First-principles data

When the vacancy-O pair (Va<sub>Ga</sub>–O<sub>N</sub>) in hexagonal GaN (charge 0, spin 1, about Cs symmetry, nucleus: Ga with 4 N at 1.92 to 1.95 Å, 1.92 Å from the atom with the most spin, mean of 2 alike, the higher in isotropic coupling's size of 2 such) is calculated with HSE (remark: the ground state is unsure; the isotropic part lacks core polarization), the smallest-magnitude principal value of the ⁶⁹Ga hyperfine tensor is -50.4 MHz, the intermediate-magnitude principal value of the ⁶⁹Ga hyperfine tensor is -51.3 MHz and the gallium-69 hyperfine parameter along the principal axis of strongest coupling is -51.9 MHz.
When a vacant Ga site (Va<sub>Ga</sub>) in zinc-blende GaP (charge -1, spin 1, about C3v symmetry, nucleus: Ga with 4 P at 2.36 to 2.39 Å, 2.36 Å from the atom with the most spin, mean of 6 alike) is calculated with HSE (remark: the isotropic part lacks core polarization), the smallest-magnitude principal value of the ⁶⁹Ga hyperfine tensor is -4.98 MHz, the intermediate-magnitude principal value of the ⁶⁹Ga hyperfine tensor is -13.0 MHz and the gallium-69 hyperfine parameter along the principal axis of strongest coupling is -14.5 MHz.
When the H-vacancy pair (H<sub>i</sub>–Va<sub>Ga</sub>) in β-Ga<sub>2</sub>O<sub>3</sub> (charge -1, spin 1/2, on the Ga site with 4 O at a mean 1.84 Å, about Cs symmetry, nucleus: Ga with 6 O at 1.95 to 2.05 Å, part of the defect, 3.66 Å from the atom with the most spin) is calculated with HSE (remark: the isotropic part lacks core polarization), the smallest-magnitude principal value of the ⁶⁹Ga hyperfine tensor is -0.93 MHz, the intermediate-magnitude principal value of the ⁶⁹Ga hyperfine tensor is -2.08 MHz and the gallium-69 hyperfine parameter along the principal axis of strongest coupling is -2.13 MHz.
When the O self-interstitial (O<sub>i</sub>) in InGaZnO<sub>4</sub> (No. 10) (Ga and Zn ordered in rows, charge -1, spin 1/2, about Cs symmetry, nucleus: Ga with 5 O at 1.90 to 1.94 Å, 1.92 Å from the atom with the most spin) is calculated with HSE (remark: this charge is never the stable one; the state is in doubt; the isotropic part lacks core polarization), the smallest-magnitude principal value of the ⁶⁹Ga hyperfine tensor is -46.6 MHz, the intermediate-magnitude principal value of the ⁶⁹Ga hyperfine tensor is -49.9 MHz and the gallium-69 hyperfine parameter along the principal axis of strongest coupling is -51.1 MHz.
We ran HSE on a gallium–arsenic divacancy (Va<sub>Ga</sub>–Va<sub>As</sub>) in ZB GaAs (charge -1, spin 1/2, about Cs symmetry, nucleus: Ga with 4 As at 2.46 Å, 4.03 Å from the atom with the most spin, mean of 2 alike) (remark: this charge is never the stable one; the isotropic part lacks core polarization) and found that its smallest-magnitude principal value of the ⁶⁹Ga hyperfine tensor is 73.2 MHz, its intermediate-magnitude principal value of the ⁶⁹Ga hyperfine tensor is 74.7 MHz and its gallium-69 hyperfine parameter along the principal axis of strongest coupling is 87.7 MHz.